Be₂Ga₅P₅Se₂ (space group Imm2, No. 44) by a calculation of effective masses (r2SCAN on HSE06's structure, without spin-orbit coupling) → energy separation between the VBM and the opposite-spin valence band edge 0.00 eV